3C-SiC, silicon vacancy (VSi), 3C polytype, charge +1, spin 1/2, about C2v symmetry, nucleus: C with 3 Si at 1.84 to 1.85 Å, with the most spin, mean of 2 alike / DD-PBE0 on HSE06 geometries (remark: a lower, rearranged state exists; the state is in doubt; may be spin-contaminated) / isotropic ¹³C hyperfine coupling a 89.7 MHz / axial ¹³C hyperfine coupling b (A∥ = a + 2b) 53.7 MHz / net spin on the atom (in its Voronoi cell) 0.634 electrons
C (Fd-3m), carbon self-interstitial neighboring a carbon self-interstitial (C_i–C_i), charge +1, spin 1/2, about C2h symmetry, nucleus: C with 3 C at 1.33 to 1.35 Å, part of the defect and with the most spin, mean of 2 alike / DD-PBE0 on HSE06 geometries / isotropic ¹³C hyperfine coupling a 16.6 MHz / axial ¹³C hyperfine coupling b (A∥ = a + 2b) 35.8 MHz / net spin on the atom (in its Voronoi cell) 0.290 electrons